Relaxed structures from a DFT study of these cases:
- an O vacancy with added F near the interface of monoclinic HfO2(001) on amorphous SiO2
- an O vacancy near the interface of monoclinic HfO2(001) on amorphous SiO2

They can include metastable forms and reference structures, such as a clean host or a free molecule. Learned potentials proposed many of the starting structures, and made any amorphous part.

A periodic cell (FHf50O177Si39, net moment 1 μB), relaxed in r2SCAN:
267
Lattice="11.4649 0 0 0.1224 11.5557 0 0 0 26.6217" pbc="T T T"
O 10.502 1.845 0.107
O 0.545 4.087 0.064
O 2.893 8.654 0.091
O 7.941 8.862 0.133
O 3.458 11.33 0.095
O 1.203 6.73 0.209
O 6.121 4.168 0.305
O 2.782 2.307 0.51
O 0.588 9.304 0.512
O 7.455 0.265 0.621
O 9.638 5.278 0.56
Hf 5.683 11.411 0.686
O 5.477 7.015 0.758
Hf 3.565 6.784 0.929
Hf 9.996 9.018 0.981
Hf 0.783 2.24 1.232
Hf 7.734 4.503 1.241
Hf 9.125 0.799 1.408
Hf 4.711 3.194 1.393
Hf 0.136 5.588 1.593
Hf 2.41 10.104 1.557
O 3.599 4.912 1.749
Hf 6.828 8.001 1.694
O 1.194 0.32 1.781
O 8.299 2.7 1.807
O 5.849 9.738 1.892
O 10.635 7.359 2.007
O 5.465 1.45 2.366
O 10.129 10.697 2.405
O 7.747 6.17 2.475
O 0.912 3.777 2.554
O 3.291 8.353 2.567
O 10.813 1.754 2.747
O 8.62 8.675 2.732
O 6.288 4.03 2.83
O 1.662 6.277 2.842
O 3.85 10.972 2.789
O 3.538 2.863 3.237
O 8.141 0.57 3.288
O 10.337 5.128 3.251
O 1.248 9.743 3.276
O 5.891 7.592 3.508
Hf 0.213 0.01 3.662
Hf 7.143 2.306 3.692
Hf 2.617 4.631 3.709
Hf 9.497 6.977 3.722
Hf 4.834 9.359 3.756
Hf 3.972 1.063 4.037
Hf 1.774 7.94 4.136
Hf 8.669 10.312 4.105
Hf 10.859 3.362 4.167
Hf 6.319 5.696 4.185
O 1.935 0.797 4.416
O 8.853 3.049 4.513
O 4.321 5.404 4.48
O 6.654 10.045 4.459
O 11.227 7.57 4.573
O 5.866 1.327 5.04
O 1.311 3.647 5.112
O 8.225 5.938 5.131
O 10.55 10.561 5.054
O 3.648 8.259 5.165
O 11.15 1.479 5.349
O 6.6 3.793 5.397
O 2.064 6.088 5.431
O 8.948 8.398 5.382
O 4.373 10.736 5.356
O 3.595 2.053 5.914
O 1.363 8.983 5.929
O 8.281 11.309 5.936
O 10.498 4.388 5.978
O 5.958 6.595 6.066
Hf 1.591 1.747 6.298
Hf 6.28 10.971 6.305
Hf 8.479 4.065 6.362
Hf 3.928 6.364 6.39
Hf 10.85 8.631 6.351
Hf 9.905 0.428 6.722
Hf 5.317 2.758 6.727
Hf 0.774 5.071 6.801
Hf 7.703 7.355 6.8
Hf 3.106 9.663 6.752
O 8.97 2.247 7.143
O 4.36 4.539 7.146
O 6.709 9.129 7.1
O 2.138 11.456 7.051
O 11.317 6.866 7.245
O 6.212 1.057 7.667
O 1.652 3.361 7.726
O 10.881 10.287 7.655
O 8.579 5.658 7.791
O 4.003 7.965 7.772
O 4.78 10.531 7.942
O 0.1 1.302 7.965
O 7.014 3.635 8.01
O 9.351 8.205 8.037
O 2.445 5.927 8.058
O 8.829 0.097 8.532
O 2.007 9.31 8.519
O 4.277 2.439 8.552
O 11.156 4.719 8.645
O 6.67 7.045 8.696
Hf 7.912 1.885 8.921
Hf 1.091 11.127 8.892
Hf 3.318 4.216 8.991
Hf 5.666 8.818 8.95
Hf 10.234 6.528 9.079
Hf 4.703 0.608 9.297
Hf 0.162 2.903 9.393
Hf 9.383 9.843 9.365
Hf 7.098 5.216 9.455
Hf 2.495 7.566 9.464
O 2.706 0.265 9.683
O 7.391 9.558 9.721
O 9.637 2.452 9.889
O 5.089 4.899 9.864
O 0.531 7.113 9.935
O 11.263 10.143 10.217
O 6.59 0.852 10.265
O 2.026 3.183 10.325
O 8.966 5.412 10.447
O 4.427 7.744 10.395
O 5.135 10.241 10.522
O 0.461 1.005 10.564
O 7.335 3.305 10.557
O 2.825 5.609 10.659
O 9.694 7.946 10.718
O 4.316 1.628 11.087
O 2.111 8.855 11.121
O 8.965 10.969 11.146
O 11.256 3.871 11.291
O 6.705 6.114 11.506
Hf 2.314 1.227 11.55
Hf 9.217 3.627 11.626
Hf 4.702 5.926 11.641
Hf 7.059 10.466 11.611
Hf 0.118 8.267 11.721
Hf 6.127 2.204 11.812
Hf 10.747 11.547 11.845
Hf 3.855 9.48 11.91
Hf 1.55 4.603 12.068
Hf 8.42 7.018 12.324
O 7.526 8.751 12.347
O 3.023 11.157 12.367
O 5.004 3.864 12.504
O 1.466 6.896 12.592
O 10.993 9.845 12.724
O 9.626 1.66 12.825
O 7.2 0.672 12.9
O 2.539 2.905 12.885
O 4.02 7.719 13.001
O 7.594 3.079 13.078
O 9.377 4.909 13.137
O 5.459 10.513 13.096
O 0.681 0.675 13.165
O 10.477 7.068 13.156
O 3.29 5.405 13.296
O 4.76 1.602 13.63
Si 4.001 3.122 13.578
Si 2.727 6.902 13.603
Si 8.233 1.71 13.678
O 0.488 4.807 13.704
Si 10.591 5.605 13.974
Si 5.014 0.049 14.253
O 8.046 6.882 14.284
O 1.596 9.848 14.269
Si 0.824 11.309 14.485
O 3.937 3.558 15.09
O 2.328 7.436 15.078
O 3.913 10.999 15.082
O 10.788 11.023 15.088
O 8.177 1.677 15.303
O 6.101 0.264 15.417
Si 1.599 8.814 15.532
O 8.949 9.07 15.485
O 10.424 5.474 15.589
O 1.53 0.452 15.715
Si 8.132 7.659 15.67
O 11.509 8.604 15.893
Si 10.33 9.731 15.976
O 6.629 7.948 16.17
Si 6.865 1.388 16.274
Si 2.894 11.139 16.313
O 6.001 2.762 16.505
Si 4.613 3.629 16.547
O 2.373 9.639 16.709
O 4.724 5.217 16.855
O 8.8 6.843 16.935
Si 10.1 5.901 17.118
O 4.422 7.83 17.465
O 10.181 10.222 17.493
O 3.467 0.334 17.552
O 3.525 2.996 17.551
Si 5.992 8.252 17.606
O 7.179 0.722 17.716
O 11.323 6.76 17.74
O 2.385 6.126 17.832
Si 3.992 6.295 17.856
O 6.378 9.775 17.935
O 9.922 4.697 18.247
Si 3.126 1.687 18.389
O 1.552 1.663 18.706
Si 1.078 6.43 18.734
Si 7.038 11.015 18.733
O 6.535 7.305 18.814
Si 10.071 10.537 19.059
F 5.916 4.695 19.193
O 10.778 0.324 19.385
O 8.483 10.668 19.401
O 0.664 5.141 19.618
O 4.045 1.725 19.702
Si 10.711 4.351 19.666
O 1.368 7.691 19.684
Si 0.398 1.432 19.819
Si 6.258 6.11 19.844
O 11.014 2.792 19.901
O 10.77 9.354 19.923
O 5.933 11.308 19.874
O 7.668 5.815 20.526
Si 0.75 8.912 20.517
O 1.841 10.122 20.471
Si 4.862 0.758 20.7
O 9.916 4.783 21.015
O 5.199 6.479 21.031
O 1.168 0.993 21.202
O 5.941 1.633 21.524
O 3.687 0.01 21.575
Si 2.205 11.246 21.598
Si 8.481 5.063 21.679
O 5.153 4.039 21.979
O 7.739 3.66 22.137
O 0.559 8.484 22.071
Si 6.284 2.954 22.372
Si 4.984 5.6 22.375
O 8.553 6.149 22.899
O 1.724 10.619 23.039
O 3.555 5.81 23.052
Si 0.756 9.34 23.427
O 6.072 5.905 23.538
O 6.103 2.453 23.915
Si 7.437 6.593 24.006
O 10.786 9.815 23.975
O 10.13 0.709 24.337
O 7.138 8.15 24.288
O 11.282 2.982 24.417
O 1.714 4.732 24.38
Si 3.245 5.194 24.529
O 8.285 10.411 24.505
O 3.539 1.444 24.586
O 1.346 8.399 24.601
O 10.673 5.47 24.789
Si 9.811 10.773 24.814
Si 4.828 2.436 24.895
O 4.173 3.905 24.886
Si 0.342 4.367 25.078
Si 11.108 1.612 25.209
Si 7.281 9.415 25.311
O 8.062 5.991 25.4
O 1.136 1.053 25.671
O 3.506 6.247 25.671
O 5.943 10.199 25.718
Si 9.642 6.183 25.807
Si 2.77 1.098 25.976
O 10.1 7.696 26.02
Si 1.395 8.217 26.199
O 5.216 1.837 26.372
O 9.979 10.772 26.432

A periodic cell (FHf50O177Si39, charge -1), relaxed in r2SCAN:
267
Lattice="11.4649 0 0 0.1224 11.5557 0 0 0 26.6217" pbc="T T T"
O 10.476 1.835 0.11
O 0.501 4.078 0.073
O 2.871 8.645 0.097
O 7.915 8.858 0.133
O 3.428 11.322 0.093
O 1.165 6.732 0.198
O 6.112 4.152 0.308
O 2.761 2.296 0.521
O 9.611 5.288 0.549
O 0.57 9.303 0.507
O 7.435 0.253 0.635
Hf 5.661 11.403 0.683
O 5.447 6.999 0.785
Hf 3.532 6.774 0.943
Hf 9.975 9.013 0.97
Hf 0.762 2.237 1.229
Hf 7.723 4.5 1.236
Hf 9.108 0.791 1.408
Hf 4.696 3.185 1.386
Hf 0.113 5.588 1.583
Hf 2.391 10.099 1.554
Hf 6.811 7.993 1.689
O 1.171 0.312 1.78
O 8.286 2.696 1.807
O 3.582 4.896 1.752
O 5.83 9.727 1.893
O 10.617 7.358 2.005
O 5.456 1.45 2.374
O 10.114 10.693 2.407
O 7.735 6.167 2.475
O 0.899 3.775 2.554
O 3.277 8.357 2.575
O 10.799 1.752 2.748
O 8.603 8.673 2.731
O 6.276 4.03 2.83
O 1.658 6.279 2.825
O 3.838 10.972 2.783
O 3.529 2.858 3.243
O 10.324 5.125 3.247
O 8.134 0.57 3.296
O 1.233 9.739 3.278
O 5.887 7.592 3.517
Hf 0.202 0.007 3.66
Hf 7.132 2.306 3.69
Hf 2.607 4.626 3.702
Hf 9.485 6.976 3.718
Hf 4.825 9.356 3.754
Hf 3.966 1.058 4.035
Hf 1.766 7.936 4.135
Hf 8.66 10.308 4.102
Hf 10.851 3.36 4.164
Hf 6.311 5.693 4.181
O 1.926 0.794 4.412
O 8.845 3.05 4.508
O 4.311 5.402 4.476
O 6.645 10.047 4.455
O 11.219 7.566 4.568
O 5.86 1.321 5.042
O 1.304 3.641 5.11
O 8.217 5.933 5.128
O 10.543 10.555 5.054
O 3.642 8.252 5.167
O 11.142 1.474 5.346
O 6.593 3.787 5.394
O 2.055 6.083 5.423
O 8.941 8.393 5.379
O 4.365 10.73 5.354
O 3.59 2.044 5.916
O 1.358 8.975 5.929
O 8.276 11.297 5.94
O 10.493 4.383 5.975
O 5.952 6.585 6.069
Hf 1.585 1.741 6.294
Hf 10.844 8.625 6.349
Hf 6.274 10.964 6.303
Hf 8.473 4.06 6.359
Hf 3.922 6.359 6.386
Hf 9.901 0.42 6.722
Hf 5.315 2.75 6.725
Hf 0.772 5.064 6.798
Hf 7.699 7.347 6.798
Hf 3.104 9.655 6.753
O 2.134 11.448 7.043
O 8.963 2.238 7.133
O 4.358 4.532 7.14
O 6.703 9.12 7.094
O 11.314 6.859 7.238
O 6.212 1.049 7.665
O 1.654 3.354 7.722
O 10.882 10.278 7.654
O 8.579 5.653 7.783
O 4.005 7.957 7.775
O 4.779 10.524 7.939
O 0.1 1.295 7.959
O 7.014 3.63 8.006
O 9.35 8.199 8.032
O 2.446 5.921 8.051
O 8.836 0.093 8.534
O 2.012 9.305 8.519
O 4.283 2.436 8.551
O 11.16 4.714 8.638
O 6.676 7.041 8.698
Hf 7.913 1.88 8.917
Hf 1.094 11.123 8.89
Hf 3.326 4.213 8.989
Hf 5.671 8.813 8.952
Hf 10.236 6.523 9.077
Hf 4.707 0.602 9.298
Hf 0.168 2.898 9.389
Hf 9.392 9.835 9.367
Hf 7.103 5.21 9.456
Hf 2.506 7.56 9.468
O 2.709 0.265 9.672
O 7.396 9.561 9.71
O 9.641 2.45 9.87
O 5.096 4.894 9.866
O 0.538 7.107 9.925
O 11.274 10.136 10.214
O 6.597 0.845 10.262
O 2.036 3.178 10.317
O 8.974 5.398 10.426
O 4.441 7.738 10.4
O 5.141 10.236 10.518
O 0.465 0.999 10.558
O 7.339 3.297 10.551
O 2.838 5.605 10.65
O 9.701 7.941 10.712
O 4.325 1.619 11.082
O 2.126 8.844 11.118
O 8.98 10.954 11.148
O 11.265 3.859 11.276
Hf 2.321 1.22 11.55
O 6.716 6.101 11.517
Hf 9.224 3.616 11.613
Hf 7.067 10.463 11.609
Hf 4.711 5.916 11.654
Hf 0.133 8.253 11.718
Hf 6.134 2.195 11.817
Hf 3.872 9.466 11.918
Hf 10.764 11.534 11.852
Hf 1.568 4.593 12.061
Hf 8.431 7.019 12.343
O 7.513 8.741 12.331
O 3.035 11.144 12.35
O 5.014 3.855 12.506
O 1.484 6.881 12.581
O 11.012 9.831 12.722
O 9.644 1.655 12.809
O 7.221 0.666 12.887
O 2.557 2.895 12.873
O 4.025 7.707 13.011
O 0.718 0.677 13.148
O 7.614 3.068 13.067
O 9.371 4.919 13.103
O 10.506 7.055 13.13
O 5.469 10.51 13.092
O 3.294 5.396 13.295
O 4.781 1.589 13.62
Si 4.013 3.108 13.589
Si 2.728 6.893 13.616
Si 8.255 1.7 13.672
O 0.486 4.784 13.673
Si 10.595 5.591 13.95
Si 5.043 0.04 14.263
O 8.139 6.931 14.305
O 1.615 9.857 14.277
Si 0.871 11.332 14.486
O 3.931 3.534 15.093
O 2.293 7.435 15.075
O 3.946 11.003 15.1
O 10.825 11.087 15.069
O 8.213 1.666 15.292
O 6.153 0.248 15.398
O 8.972 9.182 15.427
O 10.417 5.424 15.546
Si 1.601 8.826 15.55
O 1.579 0.468 15.711
Si 8.238 7.734 15.689
O 11.507 8.672 15.923
Si 10.341 9.816 15.975
O 6.747 7.951 16.213
Si 6.893 1.388 16.265
Si 2.926 11.14 16.335
O 6.021 2.749 16.443
Si 4.645 3.64 16.546
O 2.395 9.642 16.714
O 4.785 5.205 16.823
O 9.063 7.015 16.917
Si 10.259 5.937 17.077
O 3.562 2.981 17.539
O 4.532 7.801 17.487
O 10.169 10.326 17.483
O 3.464 0.334 17.587
O 0.182 6.613 17.565
O 7.196 0.748 17.714
Si 6.092 8.242 17.663
O 6.417 9.812 17.908
Si 4.284 6.244 18.045
O 9.986 4.774 18.214
O 2.662 6.018 18.166
Si 3.126 1.708 18.4
O 1.544 1.712 18.702
Si 7.039 11.039 18.731
Si 1.236 6.391 18.777
O 6.703 7.356 18.866
Si 10.063 10.607 19.061
F 6.049 4.418 19.255
O 10.772 0.391 19.398
O 8.484 10.731 19.423
O 1.348 7.748 19.637
O 4.011 1.74 19.733
Si 10.683 4.426 19.677
O 0.631 5.222 19.722
Si 5.965 6.039 19.665
Si 0.394 1.501 19.826
O 11.019 2.865 19.922
O 10.762 9.409 19.9
O 5.915 11.335 19.856
Si 0.737 8.946 20.488
O 1.818 10.165 20.463
O 7.365 5.829 20.596
Si 4.847 0.767 20.707
O 9.762 4.848 20.931
O 5.021 6.454 21.024
O 1.168 1.04 21.205
O 3.674 0.013 21.585
O 5.919 1.62 21.553
Si 8.317 5.108 21.605
Si 2.189 11.278 21.593
O 5.076 4.011 22.049
O 0.544 8.511 22.047
O 7.696 3.661 22.153
Si 6.25 2.96 22.38
Si 4.926 5.601 22.359
O 8.504 6.154 22.874
O 1.691 10.647 23.034
O 3.511 5.787 23.096
Si 0.739 9.353 23.406
O 6.012 5.91 23.547
O 6.088 2.438 23.934
Si 7.391 6.586 23.971
O 10.765 9.808 23.973
O 10.107 0.7 24.338
O 7.103 8.147 24.289
O 11.231 2.982 24.425
O 1.701 4.684 24.42
O 8.261 10.407 24.51
O 3.52 1.437 24.592
Si 3.23 5.168 24.555
O 1.333 8.417 24.591
O 10.661 5.481 24.789
Si 9.789 10.763 24.809
Si 4.815 2.424 24.901
O 4.153 3.887 24.961
Si 0.309 4.361 25.082
Si 11.077 1.609 25.209
Si 7.255 9.404 25.303
O 8.032 5.998 25.381
O 1.111 1.065 25.677
O 3.47 6.227 25.703
O 5.922 10.195 25.723
Si 9.607 6.189 25.785
Si 2.747 1.096 25.977
O 10.072 7.7 26.015
Si 1.375 8.217 26.186
O 5.195 1.813 26.383
O 9.956 10.767 26.43

A periodic cell (FHf50O177Si39, net moment 1 μB), relaxed in r2SCAN:
267
Lattice="11.4649 0 0 0.1224 11.5557 0 0 0 26.6217" pbc="T T T"
O 10.484 1.833 0.101
O 0.527 4.076 0.051
O 2.876 8.637 0.081
O 7.933 8.84 0.115
O 3.44 11.312 0.088
O 1.168 6.727 0.191
O 6.136 4.157 0.298
O 2.769 2.29 0.507
O 9.644 5.289 0.539
O 0.583 9.305 0.504
O 7.445 0.247 0.621
O 5.455 7.01 0.749
Hf 5.67 11.4 0.689
Hf 3.544 6.776 0.938
Hf 9.99 9.016 0.974
Hf 0.771 2.231 1.221
Hf 7.745 4.492 1.235
Hf 9.115 0.787 1.4
Hf 4.715 3.188 1.385
Hf 2.4 10.092 1.546
Hf 0.13 5.582 1.582
O 3.601 4.897 1.746
Hf 6.818 7.986 1.679
O 1.183 0.311 1.772
O 8.299 2.688 1.802
O 5.848 9.724 1.888
O 10.627 7.354 1.997
O 5.466 1.444 2.363
O 10.123 10.69 2.394
O 0.908 3.77 2.542
O 7.743 6.163 2.461
O 3.284 8.352 2.561
O 10.806 1.747 2.739
O 8.609 8.669 2.722
O 6.287 4.022 2.821
O 1.671 6.274 2.819
O 3.852 10.966 2.773
O 3.538 2.854 3.231
O 10.329 5.119 3.237
O 8.136 0.561 3.284
O 1.242 9.736 3.27
O 5.883 7.579 3.496
Hf 0.208 0.003 3.653
Hf 7.136 2.296 3.687
Hf 2.614 4.62 3.697
Hf 9.49 6.971 3.71
Hf 4.83 9.351 3.747
Hf 3.968 1.053 4.029
Hf 1.768 7.933 4.127
Hf 8.661 10.303 4.096
Hf 10.853 3.354 4.156
Hf 6.313 5.687 4.174
O 1.931 0.789 4.407
O 8.848 3.042 4.503
O 4.316 5.391 4.475
O 6.647 10.033 4.454
O 11.222 7.564 4.558
O 5.86 1.316 5.034
O 10.543 10.553 5.043
O 1.306 3.638 5.101
O 8.217 5.929 5.117
O 3.643 8.249 5.158
O 11.144 1.47 5.338
O 4.366 10.727 5.347
O 6.594 3.782 5.389
O 2.057 6.08 5.414
O 8.942 8.389 5.372
O 3.59 2.045 5.908
O 1.358 8.972 5.921
O 8.274 11.298 5.928
O 10.492 4.377 5.965
O 5.951 6.589 6.056
Hf 1.586 1.739 6.288
Hf 10.844 8.622 6.341
Hf 6.273 10.962 6.298
Hf 8.473 4.056 6.351
Hf 3.92 6.357 6.379
Hf 9.898 0.419 6.71
Hf 5.312 2.749 6.72
Hf 3.102 9.655 6.744
Hf 0.769 5.063 6.787
Hf 7.695 7.347 6.789
O 2.132 11.447 7.041
O 8.961 2.237 7.131
O 4.359 4.534 7.141
O 6.705 9.122 7.098
O 11.3 6.851 7.222
O 10.875 10.278 7.642
O 6.205 1.049 7.658
O 1.65 3.352 7.716
O 8.57 5.652 7.773
O 3.999 7.955 7.769
O 4.774 10.522 7.934
O 0.093 1.293 7.952
O 7.011 3.628 8.003
O 2.437 5.921 8.039
O 9.342 8.197 8.03
O 8.819 0.086 8.52
O 4.276 2.434 8.549
O 2.005 9.303 8.508
O 11.152 4.71 8.63
O 6.663 7.036 8.69
Hf 7.905 1.877 8.911
Hf 5.659 8.808 8.945
Hf 1.085 11.117 8.881
Hf 3.314 4.21 8.978
Hf 10.221 6.515 9.064
Hf 4.696 0.599 9.291
Hf 0.153 2.894 9.379
Hf 7.098 5.207 9.444
Hf 9.371 9.836 9.352
Hf 2.487 7.557 9.454
O 2.7 0.258 9.674
O 7.383 9.541 9.722
O 9.629 2.445 9.872
O 5.093 4.892 9.865
O 0.516 7.124 9.893
O 11.25 10.128 10.201
O 6.583 0.845 10.255
O 2.019 3.17 10.314
O 8.961 5.387 10.415
O 4.42 7.735 10.4
O 0.454 0.991 10.547
O 5.128 10.234 10.513
O 7.329 3.297 10.551
O 2.828 5.59 10.626
O 9.675 7.924 10.722
O 4.312 1.613 11.087
O 2.096 8.857 11.104
O 8.957 10.962 11.132
O 11.246 3.863 11.271
Hf 2.304 1.224 11.542
O 6.707 6.12 11.531
Hf 9.21 3.625 11.61
Hf 4.701 5.919 11.63
Hf 7.049 10.46 11.604
Hf 0.097 8.261 11.69
Hf 6.123 2.197 11.805
Hf 10.74 11.537 11.831
Hf 3.837 9.481 11.901
Hf 1.548 4.589 12.039
Hf 8.416 7.032 12.371
O 7.517 8.758 12.369
O 3.001 11.152 12.363
O 5.001 3.859 12.492
O 1.448 6.845 12.485
O 10.976 9.836 12.705
O 9.624 1.657 12.788
O 7.198 0.66 12.88
O 2.545 2.896 12.88
O 3.962 7.745 13.023
O 7.597 3.066 13.075
O 9.354 4.937 13.111
O 5.439 10.508 13.087
O 0.673 0.709 13.15
O 10.493 7.075 13.161
O 3.271 5.413 13.274
O 4.774 1.598 13.636
Si 4.007 3.113 13.572
Si 2.662 6.899 13.555
Si 8.241 1.69 13.653
O 0.48 4.791 13.673
Si 10.59 5.597 13.952
Si 5.012 0.038 14.252
O 1.531 9.896 14.261
O 8.121 6.957 14.358
Si 0.792 11.366 14.483
O 2.103 7.44 14.977
O 10.731 11.114 15.039
O 3.968 3.581 15.075
O 3.891 11.031 15.078
O 8.21 1.617 15.274
O 6.123 0.2 15.403
Si 1.491 8.844 15.499
O 10.417 5.426 15.559
O 8.862 9.215 15.552
O 1.498 0.444 15.745
Si 8.232 7.711 15.76
O 11.412 8.713 15.93
Si 10.264 9.872 15.991
Si 6.907 1.321 16.247
Si 2.869 11.111 16.312
O 6.748 7.79 16.382
O 6.044 2.687 16.458
Si 4.679 3.568 16.523
O 2.372 9.585 16.659
O 4.941 5.116 16.893
O 9.095 7.012 16.978
Si 10.297 5.935 17.09
Si 3.879 6.367 17.091
O 3.562 2.924 17.486
O 10.18 10.431 17.489
O 3.414 0.272 17.584
O 0.229 6.615 17.557
O 7.232 0.705 17.705
O 4.558 7.739 17.677
Si 6.097 8.235 17.777
O 6.416 9.801 17.927
O 2.702 5.963 18.147
O 10.035 4.794 18.261
Si 3.115 1.666 18.373
O 1.542 1.701 18.708
Si 7.069 11.028 18.748
Si 1.281 6.392 18.767
O 6.658 7.508 19.121
Si 10.088 10.614 19.079
F 5.142 5.352 19.35
O 8.501 10.687 19.446
O 10.768 0.395 19.483
O 1.429 7.75 19.616
O 4.033 1.718 19.686
Si 10.758 4.433 19.706
O 0.703 5.23 19.732
O 10.813 9.383 19.849
Si 0.418 1.496 19.858
O 5.952 11.335 19.875
O 11.059 2.872 19.951
Si 6.195 6.291 20.049
O 7.473 5.391 20.369
Si 0.787 8.944 20.467
O 1.852 10.177 20.452
Si 4.86 0.773 20.693
O 9.875 4.858 21.004
O 1.212 1.048 21.225
O 5.446 6.743 21.419
O 5.913 1.683 21.507
O 3.705 0.02 21.585
Si 8.401 4.981 21.623
Si 2.219 11.275 21.602
O 5.261 4.144 21.996
O 0.577 8.507 22.021
O 7.804 3.566 22.217
Si 6.297 2.962 22.394
Si 5.037 5.653 22.549
O 8.327 6.173 22.743
O 1.722 10.629 23.029
O 3.544 5.785 23.084
Si 0.754 9.343 23.394
O 5.998 5.826 23.839
O 6.07 2.434 23.918
O 10.775 9.807 23.934
Si 7.389 6.59 24.017
O 10.116 0.693 24.324
O 7.106 8.153 24.269
O 11.232 2.974 24.412
O 1.698 4.677 24.36
O 8.274 10.398 24.493
O 3.525 1.414 24.586
Si 3.215 5.157 24.551
O 1.334 8.405 24.58
O 10.688 5.485 24.759
Si 9.803 10.754 24.793
Si 4.805 2.41 24.902
O 4.14 3.871 24.921
Si 0.321 4.35 25.064
Si 11.082 1.601 25.201
Si 7.266 9.409 25.3
O 8.118 6.009 25.352
O 1.116 1.053 25.663
O 3.454 6.212 25.694
O 5.933 10.195 25.718
Si 9.674 6.203 25.789
Si 2.749 1.081 25.974
O 10.126 7.716 26
Si 1.375 8.213 26.181
O 5.207 1.818 26.377
O 9.971 10.756 26.412
